| Compound | Symmetry | Case | Method | Remark | Result |
|---|---|---|---|---|---|
| monoclinic Al2Se5 | C2/m | 2D slab, 2 layers | TASK | - | orientationally averaged effective hole mass (harmonic average) 0.875 m₀ |
| triclinic HMnCl3 | P-1 | - | DFT (LDA) | not the ground state; doubtful | orientationally averaged effective hole mass (harmonic average) 1.458 m₀ |
| MgCdCoAs2O8 | P1 | - | DFT-PBEsol | doubtful | orientationally averaged effective hole mass (harmonic average) 4.974 m₀ |
| monoclinic N2SI2 | P2_1/c | - | MS1 | - | orientationally averaged effective hole mass (harmonic average) 1.286 m₀ |
| cubic CsRbNb2N4 | F-43m | - | DFT-r2SCAN | doubtful | orientationally averaged effective hole mass (harmonic average) 0.505 m₀ |
| orthorhombic ordered Rb0.5K0.5C | Pnma | - | DFT-r2SCAN | doubtful | orientationally averaged effective hole mass (harmonic average) 2.316 m₀ |
| cubic Ca2ScTaO6 | Fm-3m | - | LDA (VWN) | - | orientationally averaged effective hole mass (harmonic average) 1.260 m₀ |
| CuAgB2Se4 | I-4 | - | MS1 | doubtful | orientationally averaged effective hole mass (harmonic average) 0.618 m₀ |
| rhombohedral MgNiO3 | R-3 | - | DFT-HSE06 | doubtful | orientationally averaged effective hole mass (harmonic average) 1.474 m₀ |
| rhombohedral BiAsSe3 | R3m | - | vdW-DF-C09 | doubtful: the gap is so narrow that the bands may be inverted | orientationally averaged effective hole mass (harmonic average) 0.327 m₀ |
| tetragonal Ga3Al2As2Sb3 | I-4m2 | - | DFT-r2SCAN | - | orientationally averaged effective hole mass (harmonic average) 0.119 m₀ |
| Cs2TaVCl12 | P2/m | - | DFT-PBEsol | doubtful | orientationally averaged effective hole mass (harmonic average) 3.065 m₀ |
| monoclinic CsLiTeBr4Cl2 | C2 | - | mBEEF | doubtful: the cell isn't fully relaxed | orientationally averaged effective hole mass (harmonic average) 5.351 m₀; mixing energy relative to CsLiTeCl6 and CsLiTeBr6 in the P312 structure -1.687 meV per atom |
| tetragonal BeCd2HgTe4 | I-42m | - | DFT-PBEsol | - | orientationally averaged effective hole mass (harmonic average) 0.159 m₀; Hill shear modulus 18.31 GPa; Young's modulus (Voigt–Reuss–Hill average) 48.44 GPa; second-order elastic constant C11 61.08 GPa; second-order elastic constant C12 37.77 GPa; second-order elastic constant C13 37.92 GPa |
| triclinic Ca2MoN3 | P-1 | - | MVS | doubtful | orientationally averaged effective hole mass (harmonic average) 1.496 m₀ |
| monoclinic ordered Na0.25Li0.75N3 | C2/m | - | DFT-HSE06 | - | orientationally averaged effective hole mass (harmonic average) 1.858 m₀ |
| K2Li2HfSe4 | C2/m | - | DFT-PBEsol | doubtful | orientationally averaged effective hole mass (harmonic average) 0.501 m₀ |
| orthorhombic In3GaSc2P6 | C222 | - | PBEsol+SOC | - | orientationally averaged effective hole mass (harmonic average) 0.540 m₀ |
| rhombohedral Sr2SiGeH12 | R-3m | - | PBEsol+D3 | doubtful | orientationally averaged effective hole mass (harmonic average) 0.601 m₀ |
| monoclinic RbZnI3 | C2/m | - | HSEsol | doubtful | orientationally averaged effective hole mass (harmonic average) 0.970 m₀ |
| orthorhombic KRbMnF5 | Pmmm | - | DFT-r2SCAN | doubtful | orientationally averaged effective hole mass (harmonic average) 1.563 m₀ |
| orthorhombic CsRbSr2Cl6 | Cmmm | - | mBEEF | doubtful | orientationally averaged effective hole mass (harmonic average) 2.024 m₀ |
| trigonal Sr2MgS3 | P-3m1 | - | TASK | - | orientationally averaged effective hole mass (harmonic average) 0.638 m₀ |
| triclinic Ag4Al3GaSe8 | P1 | - | DFT-PBEsol | - | orientationally averaged effective hole mass (harmonic average) 0.311 m₀; mixing energy relative to AgAlSe2 and AgGaSe2 in the Pna21 structure 0.654 meV per atom |
| RbLiH2Br4 | I222 | - | DFT-PBEsol | - | orientationally averaged effective hole mass (harmonic average) 1.329 m₀; Hill shear modulus 5.50 GPa; Young's modulus (Voigt–Reuss–Hill average) 14.27 GPa; maximum phonon frequency at Γ (simulation cell) 1052 1/cm; isotropic Poisson ratio (VRH) 0.297; longitudinal acoustic velocity (polycrystalline average) 2.427 km s⁻¹ |
| tetragonal LiIn5S4Se4 | P-42m | - | SCAN+rVV10 | doubtful | orientationally averaged effective hole mass (harmonic average) 0.562 m₀ |
| monoclinic LiCrBr4 | P2/m | - | r2SCAN+rVV10 | doubtful | orientationally averaged effective hole mass (harmonic average) 1.222 m₀ |
| orthorhombic Mn2HfWO8 | Cmmm | - | DFT-r2SCAN | not the ground state | orientationally averaged effective hole mass (harmonic average) 0.677 m₀; highest spin moment of any atom 3.463 μ_B |
| monoclinic ordered Si0.5Ge0.5S2 | P2_1 | - | DFT-r2SCAN | - | orientationally averaged effective hole mass (harmonic average) 1.553 m₀ |
| orthorhombic Mg2AgGaSe2S2 | Fmm2 | - | r2SCAN+rVV10 | - | orientationally averaged effective hole mass (harmonic average) 1.829 m₀; median energy of optical excitations 6.491 eV; mixing energy relative to Mg2AgGaS4 and Mg2AgGaSe4 in the I-42m structure 5.394 meV per atom |
| PbSnSSe | Pm | - | DFT-r2SCAN | - | orientationally averaged effective hole mass (harmonic average) 1.257 m₀ |
| Zr2MoW3O16 | P1 | - | DFT-r2SCAN | doubtful | orientationally averaged effective hole mass (harmonic average) 2.511 m₀ |